With DFT-HSE06, we obtain for the (110) surface of TaNi2Al3 in P4/mmm (4.0 Å film) a work function φ of 4.4 eV.
Calculations on Pd3In2S2 in #166 with MS-B86bl yield a N(E) within ~0.4 eV of EF of 0.413 states/eV per atom.
Calculations on Ti(Hf) (12-fold site) in Hf6GeAs2 in #157 (1/18 substitution) with DFT-PBEsol yield a N(E) within ~0.4 eV of EF of 0.477 states/eV per atom.
Calculations on a (001) film of Ba4PbAt4 (about 11 Å thick (on the ordered crystal's own axes), with I for the outermost At) with TASK yield an ionization potential of 2.6 eV.
Calculations on Va(Si)[0] (site 1 of 3) in La2Pd3AlSi4 in #115 (40 atoms/cell) with DFT-HSE06 yield a N(E) within ~0.4 eV of EF of 0.302 states/eV per atom.
With DFT-PBEsol, we obtain for Va(Pt)[0] (next to 10 Cu and 2 Pt) in Pt3Cu7 in #2 (30-atom simulation cell, Pt-rich chemical potentials) a defect formation enthalpy ΔHf of 1.7 eV.
Calculations on Li(i)[0] in ordered ScAs0.5Sb0.5 in #194 (relative to the pure elements, supercell of 32 atoms) with DFT-PBEsol yield a defect formation enthalpy ΔHf of -0.3 eV.
With r²SCAN+D4, we obtain for the In2Al2NP3(11-20) surface in #156 (t_film = 3.8 Å) (remark: doubtful: it includes the strain energy of another functional's geometry) a specific surface energy of 0.7 J/m2.
With BEEF-vdW, we obtain for the BaScAu(100) surface in #129 (t_film = 9.6 Å) a work function φ of 2.8 eV.
With DFT-HSE06, we obtain for a neutral vanadium antisite on the Cu site in V6RhCu in #200 (32 atoms/cell) a N(E) within ~0.4 eV of EF of 0.652 states/eV per atom.
With PET-OMAD-S (machine-learned potential), we obtain for ordered Ga0.5Al0.5P in #166 a mean atomic volume of 21 Å3/atom.
Calculations on a (10-11) film of VB2 (about 8 Å thick, with Hf for the outermost V) with DFT-r2SCAN yield a N(E) within ~0.2 eV of EF of 0.305 states/eV per atom.